DFT results

La2RuScO6 (Fm-3m) was studied in LDA, where its net magnetization equals 0.03 Bohr magnetons per atom.